First-principles data

intermetallic Y2ZnFe3 (space group No. 166) was studied in PET-OMat-S (machine-learned potential), where its ΔEf equals -0.08 eV/atom.